TiIrRhPt (Pmmm) was studied in PET-OMAD-S (machine-learned potential), where its shear modulus (Hill average) equals 158.5 GPa, its Young's modulus (Hill average) equals 395.1 GPa, its Poisson's ratio (Hill average) equals 0.246, its longitudinal speed of sound in a polycrystal equals 5.451 km/s, its transverse speed of sound in a polycrystal equals 3.163 km/s and its elastic Debye temperature equals 432.6 K.
CeTeH (P6_3/mmc) was studied in MACE-MPA-0 (machine-learned potential), where its shear modulus (Hill average) equals 45.58 GPa, its Young's modulus (Hill average) equals 107.9 GPa, its elastic constant C11 equals 115.2 GPa, its elastic constant C12 equals 26.15 GPa, its elastic constant C13 equals 32.63 GPa and its elastic constant C33 equals 98.36 GPa.
K2CuAuO4 (Amm2) was studied in MACE-MPA-0+D3(BJ) (machine-learned potential), where its shear modulus (Hill average) equals 15.70 GPa, its Young's modulus (Hill average) equals 40.93 GPa, its Poisson's ratio (Hill average) equals 0.304, its longitudinal speed of sound in a polycrystal equals 3.510 km/s, its transverse speed of sound in a polycrystal equals 1.864 km/s and its elastic Debye temperature equals 234.5 K.
Within PET-OMAD-S (machine-learned potential), NbV2Mo3 (C2/m) is found to have a shear modulus (Hill average) of 56.44 GPa, a Young's modulus (Hill average) of 155.4 GPa, a Poisson's ratio (Hill average) of 0.377, a longitudinal speed of sound in a polycrystal of 5.636 km/s, a transverse speed of sound in a polycrystal of 2.506 km/s and an elastic Debye temperature of 342.4 K.
Within r²SCAN, Ca2Mn4PbGe3 (Amm2) (remark: doubtful) is found to have a shear modulus (Hill average) of 32.84 GPa, a Young's modulus (Hill average) of 83.11 GPa, a Poisson's ratio (Hill average) of 0.265, a longitudinal speed of sound in a polycrystal of 4.229 km/s, a transverse speed of sound in a polycrystal of 2.390 km/s and an elastic Debye temperature of 287.1 K.
Within PET-OMAD-S (machine-learned potential), CsRb3Te4 (Pm) is found to have a shear modulus (Hill average) of 8.80 GPa, a Young's modulus (Hill average) of 21.89 GPa, a highest zone-centre vibration of the computed cell of 159.3 cm⁻¹, an energy of mixing from CsTe and RbTe in the Pbam structure of 4.342 meV/atom, a Poisson's ratio (Hill average) of 0.243 and a longitudinal speed of sound in a polycrystal of 2.329 km/s.
PdCoSi2 (P21) was studied in MACE-MPA-0 (machine-learned potential), where its shear modulus (Hill average) equals 55.41 GPa, its Young's modulus (Hill average) equals 152.0 GPa, its Poisson's ratio (Hill average) equals 0.371, its longitudinal speed of sound in a polycrystal equals 6.029 km/s, its transverse speed of sound in a polycrystal equals 2.728 km/s and its elastic Debye temperature equals 396.2 K.
Within SevenNet-0 (machine-learned potential), Ti2NbPd (Fm-3m) is found to have a shear modulus (Hill average) of 6.15 GPa, a Young's modulus (Hill average) of 18.20 GPa, an elastic constant C11 of 157.1 GPa, an elastic constant C12 of 144.6 GPa, an elastic constant C44 of 6.07 GPa and a Poisson's ratio (Hill average) of 0.480.